Simulation summary

beta-gallium oxide, Ir_{Ga} center, charge +1, spin 1/2, on the Ga site with 6 O at a mean 2.00 Å, about Cs symmetry, nucleus: O with 2 Ga at 1.86 to 1.98 Å and 1 Ir at 1.99 Å, 1.99 Å from the atom with the most spin, mean of 2 alike / PBEsol on HSE06 geometries / ¹⁷O isotropic hyperfine coupling constant -4.99 MHz / anisotropic part b of the ¹⁷O hyperfine interaction (A∥ = a_iso + 2b) -8.98 MHz / oxygen-17 quadrupole coupling constant (QCC) 5.67 MHz / N↑ − N↓ in the atom's Voronoi cell 0.056 electrons
Hf0.5Zr0.5O2:Se in the polar Pca21 orthorhombic phase, 6.25% anion-site substitution, stress-free, one SQS (Hf16Zr16O60Se4), homogeneous switching, polar layers become spacers and spacers become polar / HSE06 on r2SCAN+rVV10 geometries / computed energy gap (at the transition state) 2.59 eV